DFT results

| Compound | Space group | Case | Theory | Remark | Result |
|---|---|---|---|---|---|
| InGaNAs | P3m1 | neutral N-site vacancy (V_N), simulation box of 36 atoms | DFT-PBEsol | - | density of states within about 0.4 eV of the Fermi energy 0.155 states/eV per atom |
| HfZrSe2Te2 | Pm | neutral Zr-site vacancy (V_Zr), simulation box of 24 atoms | rev-vdW-DF2 | - | density of states within about 0.4 eV of the Fermi energy 0.371 states/eV per atom |
| Hf3TiN4 | Pm-3m | - | DFT-PBEsol | - | density of states within about 0.4 eV of the Fermi energy 0.364 states/eV per atom |
| rocksalt YBi | - | - | DFT-PBE | - | density of states within about 0.4 eV of the Fermi energy 0.156 states/eV per atom; Hill-averaged shear modulus GH 30.61 GPa; Hill Young's modulus EH 77.34 GPa; elastic constant C11 129.0 GPa; elastic constant C12 17.15 GPa; elastic constant C44 19.96 GPa |
| VCo2NiSi2 | P21/m | - | DFT-PBE | - | density of states within about 0.4 eV of the Fermi energy 0.861 states/eV per atom |
| RuCoPtNi | P4mm | Cu substituting for Co, 25% Cu | DFT-r2SCAN | doubtful | density of states within about 0.4 eV of the Fermi energy 1.092 states/eV per atom; spin polarization ratio near the Fermi energy -6.28 %; net spin magnetisation per cell 4.848 μ_B; highest spin moment of any atom 1.939 μ_B |
| NaGa4 | I4/mmm | - | DFT-PBEsol | - | density of states within about 0.4 eV of the Fermi energy 0.235 states/eV per atom |
| AgAl4 | P-6m2 | Pb at the Ag position (Pb_Ag), with 25% lead | DFT-PBEsol | - | density of states within about 0.4 eV of the Fermi energy 0.386 states/eV per atom |
| TiTaAl4 | Amm2 | Cd at the Al position (Cd_Al) (site 2 of 4), 1 in every 24 substituted | DFT-PBEsol | - | density of states within about 0.4 eV of the Fermi energy 0.432 states/eV per atom |
| fcc Cu | - | Fe at a substitutional site (Fe_Cu), 1 in every 27 substituted | DFT-PBEsol | - | density of states within about 0.4 eV of the Fermi energy 0.477 states/eV per atom |
| Zn2Al5 | C2/m | Ge substituting for Al (next to 6 Al and 6 Zn), 6.67% Ge | DFT-PBEsol | - | density of states within about 0.4 eV of the Fermi energy 0.373 states/eV per atom |
| Ti5ZrN6 | P-3m1 | B at the N position (B_N) (site 3 of 3), with 16.7% boron | rSCAN | - | density of states within about 0.4 eV of the Fermi energy 0.403 states/eV per atom |
| YAl2 | Fd-3m | neutral Y-site vacancy (V_Y), simulation box of 24 atoms | DFT (LDA) | - | density of states within about 0.4 eV of the Fermi energy 0.473 states/eV per atom |
| TaSi3C4 | P3m1 | neutral Ta-site vacancy (V_Ta), simulation box of 32 atoms | AM05 | doubtful | density of states within about 0.4 eV of the Fermi energy 0.160 states/eV per atom |
| rocksalt HfN | - | neutral C at an interstitial site (C_i), simulation box of 32 atoms | DFT-PBEsol | - | density of states within about 0.4 eV of the Fermi energy 0.271 states/eV per atom |
| CoFe | R-3m | neutral Fe antisite on the Co site (Fe_Co), simulation box of 32 atoms | DFT-r2SCAN | - | density of states within about 0.4 eV of the Fermi energy 0.768 states/eV per atom; spin polarization ratio near the Fermi energy -67.64 %; net spin magnetisation per cell 74.35 μ_B; highest spin moment of any atom 2.922 μ_B |
| Hf3Zr2N5 | C2/m | - | DFT-PBE | - | density of states within about 0.4 eV of the Fermi energy 0.327 states/eV per atom |
| Cd2SSe | P4/nmm | Cl at the S position (Cl_S), 1 in every 8 substituted | DFT (LDA) | - | density of states within about 0.4 eV of the Fermi energy 0.077 states/eV per atom |
| fluorite-type CoSi2 | Fm-3m | neutral B interstitial, 48-atom cell | DFT-PBEsol | - | density of states within about 0.4 eV of the Fermi energy 0.278 states/eV per atom |
| Zr2VC3 | Immm | - | DFT-PBEsol | - | density of states within about 0.4 eV of the Fermi energy 0.355 states/eV per atom; Γ-point frequency of the computational cell's topmost phonon branch 676.9 1/cm; Drude plasma energy ħω_p averaged over directions 4.275 eV; directionally averaged resistivity–mean free path product 12.76 10⁻¹⁶ Ω m²; formation energy referenced to the Fm-3m phases of ZrC and VC 142.4 meV per atom |
| Cu6SnSi | Pmm2 | - | RPBE | - | density of states within about 0.4 eV of the Fermi energy 0.255 states/eV per atom |
| NiMoP2 | P63/mmc | neutral Mo antisite on the P site (Mo_P), simulation box of 32 atoms | DFT-PBE | - | density of states within about 0.4 eV of the Fermi energy 0.391 states/eV per atom |
| GeSb2Se4 | R-3m | neutral Ge vacancy, 28-atom cell | BLYP | - | density of states within about 0.4 eV of the Fermi energy 0.383 states/eV per atom |
| WV6N7 | R-3 | neutral N interstitial (N_i), simulation box of 28 atoms | DFT-PBEsol | - | density of states within about 0.4 eV of the Fermi energy 0.515 states/eV per atom |